DFT results

compound & symmetry & theory & energy relative to the P-31c order [meV/atom] \\
\hline
LiCaAlF6 (LiCAF) & P-31m, No. 162 & PBE & 320.3 \\